| crystal | space group | system | method | remark | result |
|---|---|---|---|---|---|
| C_i near the interface of nitrided SiO2 with polar-face 4H-SiC | - | 0.6 Å into the amorphous SiO2 from interface 2, the C face, (000-1), of 4H-SiC against nitrided SiO2, bonded to 1 C + 1 O at charge +2, bonded to 1 C + 1 O + 1 Si at charge -2 | HSE06 hybrid DFT | one site in one model; shallow levels aren't counted; includes a wider rearrangement of the stack | stable charge state at the VBM of 4H-SiC 2 e; q(E_F = E_C), 4H-SiC 0.00 e |
| tetragonal IrO2 (iridium oxide) | P42/mnm | indium diffusing by the vacancy mechanism, substitutional on the Ir site, paired with V_Ir | PBEsol on r2SCAN geometries | the same calculation in r2SCAN missed its lab check | activation energy for diffusion with a frozen-in vacancy concentration 4.59 eV |